Q: What does HSEsol give for MnCoAlB2 (Amm2)?
A: The near-Fermi-level density of states (DOS, window half-width ≈ 0.2 eV) is 0.274 states/eV per atom.